Simulation summary

- the reaction Ir(CH2CHCHCH2)(Cp)* + O* → Ir(CH2CHCCH2)(Cp)* + OH* on Ir(211): optB88-vdW//rev-vdW-DF2 (remark: this method puts whole depositions too far uphill) reaction energy with each species adsorbed separately -0.97 eV
- the reaction Al(CH3CH(CH2)CH3)F* → AlF* + CH3CH(CH2)CH3* on Al/Ir-terminated IrAl(110): r2SCAN+rVV10//rev-vdW-DF2 (remark: this method puts whole depositions too far uphill) reaction energy with each species adsorbed separately -0.14 eV
- splitting of adsorbed SiCl$_3$F into adsorbed SiCl$_3$ and one fluorine adatom on the silicon-terminated (10$\bar{1}$1) plane of hexagonal MoSi$_2$: rev-vdW-DF2 (remark: not checked against measurements) reaction energy with each species adsorbed separately -0.25 eV
- the reaction Ta(Cp)* + H* → Ta* + CpH* on Al-terminated Al3Ta(110): r2SCAN+rVV10//rev-vdW-DF2 (remark: this method puts whole depositions too far uphill) reaction energy with each species adsorbed separately 2.63 eV
- otherwise adsorbate-free Si(001)-(2×1), reaction AsH2* → AsH* + H* (decomposition of an adsorbed fragment; the group's H moves to a surface Si atom that is two bonds from its site, and its As atom bonds to a surface Si atom that is two bonds from its site) at the two atoms of one dimer (Si-AsH2 and Si-H), 2.36 nm² surface cell: HSE06-D3(BJ)//r2SCAN+rVV10 (remark: not checked against measurements; a bare dimer is flat rather than buckled in some state) E$_{rxn}$ to the product, at the best site located -0.82 eV
- CH$_2$CHC(ads) → CHCHC(ads) + H(ads) on the Ru(0001) surface: RPBE//rev-vdW-DF2 (remark: not checked against measurements) reaction energy with each species adsorbed separately -0.17 eV
- Ti(HBr)NBr$_2$* formation from Ti(NH)Br$_3$* on N/Ti-terminated TiN(100): RPBE//rev-vdW-DF2 (remark: this method puts whole depositions too far uphill; a bond is so stretched that an adsorbate may be little more than its pieces) reaction energy with each species adsorbed separately 2.18 eV
- reaction Co(CO)* → Co* + CO* on Co/Si-terminated CoSi(100) precovered with 13.7 Si per nm², surface cell area 1.17 nm²: RPBE//rev-vdW-DF2 (remark: this method puts whole depositions too far uphill; an adsorbed state may be short-lived) reaction energy with each species adsorbed separately 1.37 eV
- W(OH)* + H* → W* + H$_2$O* on the silicon-terminated (112) surface of tetragonal WSi$_2$: RPBE//rev-vdW-DF2 (remark: this method puts whole depositions too far uphill) reaction energy with each species adsorbed separately 2.17 eV
- the reaction CH2C(O)CHC(CH2)O* → CH2C(O)CHC(CH)O* + H* on Mo(321): optB88-vdW//rev-vdW-DF2 (remark: not checked against measurements) reaction energy with each species adsorbed separately -0.66 eV
- the reaction SiBrCl3* → SiCl3* + Br* on Si-terminated TiSi(210) (axes b < c < a): rev-vdW-DF2 (remark: not checked against measurements) reaction energy with each species adsorbed separately -1.78 eV
- a-Si$_2$N$_2$O with mixed termination (1.7 NH$_2$ + 3.4 OH + 3.4 NH per nm²), reaction N-H* + SiMe3(NMe2) → N-SiMe3* + HNMe2 (SiMe3(NMe2) = (dimethylamino)trimethylsilane), 1.18 nm² supercell: r2SCAN+rVV10 (remark: not checked against measurements; its edge-sharing tetrahedra may be unusually reactive; one patch of a glass that a learned potential made; the slab has a lower form) reaction energy before product desorption, relative to the separated reactants -0.78 eV, overall energy change of reaction from isolated reactants to isolated products -0.44 eV, by-product desorption energy 0.34 eV
- amorphous SiO$_2$ with 4.1 OH/nm², reaction Mo(cht)(CO)3 → Mo(cht)(CO)2* + CO (Mo(cht)(CO)3 = tricarbonyl(cycloheptatriene)molybdenum) at a full inhibitor layer of (dimethylamino)trimethylsilane (bound by SiMe3(NMe2) + H* → SiC3H9* + C2H7N; 2.8 per nm²), 1.45 nm² supercell: optB88-vdW//r2SCAN+rVV10 (remark: not checked against measurements; a spectator ligand has slipped on or left its metal; one patch of a glass that a learned potential made; the slab has a lower form) reaction energy before product desorption, relative to the separated reactants 1.94 eV
- CH$_3$CH(CH$_3$)NC(CH$_3$)NC(CH$_3$)CH$_3$(ads) → CH$_3$CH(CH$_3$)NC(CH$_3$)NC(CH$_2$)CH$_3$(ads) + H(ads) on the Cu(111) surface: optB88-vdW//rev-vdW-DF2 (remark: not checked against measurements) reaction energy with each species adsorbed separately -0.12 eV
- Ta$_3$N$_5$ in non-crystalline form, reaction Ta-N + H2O → Ta-OH + H-N of one molecule with one Ta-N bond, breaking one 2.06 Å bond, chosen for its low saddle-point energy, between an attacked Ta with 6 N ligands and a leaving N linking 3 Ta at 103° and 119° to the bond: r2SCAN+rVV10 (remark: this method missed its lab check on reaction energies; a learned potential made the glass; other bonds change too; the search is unsure in glasses with a metal; the attacked bond doesn't fully break) reaction energy relative to the gas-phase molecule and the pristine glass (negative = exothermic) -0.90 eV
- Cl-terminated Si(001)-(2×1) under +3.0% biaxial strain, reaction Ge (second layer) + Si (top layer) → Ge (top layer) + Si (second layer) (direct exchange between the top two layers; the two bonded atoms swap places directly, with no adatom or vacancy to help), 2.51 nm² surface cell: rev-vdW-DF2//r2SCAN+rVV10 (remark: not checked against measurements) reaction energy (ΔE$_{rxn}$) 0.32 eV